Simulation summary

When a substitutional Mn impurity at the Fe site (10-fold site) in Fe6B2Si [Immm, No. 71] (1 in every 24 substituted) is calculated with SOGGA (remark: doubtful: it includes the strain energy of another functional's geometry), the substitution energy is 0.20 eV.
When TbNi2Ge2 [I4/mmm, No. 139] is calculated with DFT (PBEsol), the magnetic moment per atom is 1.20 μB per atom.
When IrCo4Al5 [Cmmm, No. 65] is calculated with PET-OMat-S (machine-learned potential), the GH is 100.4 GPa, the VRH Young's modulus is 254.8 GPa, the Poisson's ratio (Voigt–Reuss–Hill average) is 0.269, the longitudinal wave speed cL in a polycrystal is 6.411 km/s, the transverse elastic wave velocity in the polycrystal is 3.605 km/s and the θD^el is 520.2 K.
We ran MS-PBEl on W2IrRh [I4/mmm, No. 139] and found that its N(E) within ~0.4 eV of EF is 0.468 states/eV per atom.
We ran rev-vdW-DF2 on a (101)-oriented Pt3Ga surface [I4/mcm, No. 140] (6.7 Å thick layer) (remark: doubtful: it includes the strain energy of another functional's geometry) and found that its γ_surf is 1.80 J/m^2.
When Be2MgZn5S8 [Amm2, No. 38] is calculated with DFT (PBEsol) (remark: doubtful: it relaxed to a cell whose proportions differ from the given one's by over 8%), the average volume per atom is 18.2 Å3/atom.
When a neutral Ni vacancy in ZrNi4Cu [F-43m] (24-atom cell) is calculated with DFT (PBEsol), the N(E) within ~0.4 eV of EF is 0.798 states/eV per atom.
When a (11-20) film of KPtF6 (about 7 Å thick, with N for the outermost F) is calculated with AM05, the N(E) within ~0.2 eV of EF is 0.559 states/eV per atom.
We ran GW (G0W0@r2SCAN) on a two-dimensional crystal of Ge2SeTe [Pmc2_1, No. 26] (number of layers: 3) (remark: doubtful: the cells may differ in a second way, such as a distortion that only some of them made, so their differences needn't come from the stated change) and found that its computed min. direct gap is 0.646 eV.
We ran r2SCAN meta-GGA on Ga4SeSTe4 [Cm, No. 8] and found that its transverse elastic wave velocity in the polycrystal is 1.893 km/s and its θD^el is 201.4 K.
When Zn substituting for Al (site 3 of 3) in Ag3InAl2Se6 [I-4] (1 in 4) is calculated with DFT-LDA (remark: doubtful: it includes the strain energy of another functional's geometry), the substitution energy is 1.39 eV.
When In3Al2GaSb6 [P31m, No. 157] is calculated with r2SCAN meta-GGA, the hole conductivity effective mass (directional harmonic mean) is 0.106 m₀, the GH is 26.80 GPa, the VRH Young's modulus is 67.93 GPa, the enthalpy of mixing ΔH_mix from the P3m1 end members InGaSb2 and InAlSb2 is 1.240 meV per atom, the Poisson's ratio (Voigt–Reuss–Hill average) is 0.267 and the empirical Vickers hardness estimate is 4.047 GPa.
We ran r2SCAN meta-GGA on δ′-Ti2N [I4_1/amd, No. 141] and found that its length of lattice vector a is 4.129 Å, its cell length c is 8.853 Å, its D_calc is 4.830 g/cm^3, its mean nearest-neighbour distance is 2.047 Å and its shortest interatomic distance is 2.047 Å. In experiments on it, a = 4.14, c = 8.805 Å (δ', 298 K, nominal composition, outside single-phase range). In experiments on Ti2N (P42/mnm), the density is 4.913 g/cm³ (X-ray density).
We ran r2SCAN meta-GGA on a (11-20)-oriented CaPdCuGa surface [R3m, No. 160] (17.1 Å thick layer) and found that its N(E) within ~0.2 eV of EF is 0.461 states/eV per atom.
We ran WC on a (100)-oriented BaNiSi surface [P4/nmm, No. 129] (10.0 Å thick layer) (remark: doubtful: it includes the strain energy of another functional's geometry) and found that its γ_surf is 0.80 J/m^2.
When a neutral Al interstitial in In2Al [Fddd] (36-atom cell, In-rich) is calculated with PET-OMAD-S (machine-learned potential), the formation energy E_f is 0.31 eV.
When RhCu5 [R32, No. 155] is calculated with r2SCAN meta-GGA, the length of lattice vector a is 4.434 Å, the cell length c is 12.65 Å, the D_calc is 9.731 g/cm^3, the mean nearest-neighbour distance is 2.552 Å and the shortest interatomic distance is 2.544 Å.
When In substituting for Hf in Hf4Co7Ge6 [Im-3m] (1 in 8) is calculated with r2SCAN meta-GGA, the substitution energy is 2.68 eV.
When In3Al2Ga2P2As5 [Cm, No. 8] is calculated with r2SCAN meta-GGA, the average volume per atom is 24.4 Å3/atom.
When Fe3Pt2Ni [P4/mmm, No. 123] is calculated with r2SCAN meta-GGA, the N(E) within ~0.2 eV of EF is 0.686 states/eV per atom, the spin polarisation in the vicinity of the Fermi level is -59.53 % and the maximum local spin moment is 3.248 μB.
We ran r2SCAN meta-GGA on a (100)-oriented Na2CrO4 surface [I-42m, No. 121] (8.3 Å thick layer) and found that its electron affinity (EA) is 4.24 eV.
We ran MS0 on a (11-20)-oriented SrAg2SeTe surface [P3m1, No. 156] (6.8 Å thick layer) (remark: doubtful: it includes the strain energy of another functional's geometry) and found that its γ_surf is 0.38 J/m^2.
We ran r2SCAN meta-GGA on Ti3NbNi4 [I4mm, No. 107] and found that its ΔHf is -0.27 eV/atom.
When CaRu2C2 [I4/mmm, No. 139] is calculated with HSE06 hybrid DFT, the computed band-gap energy is 0.00 eV.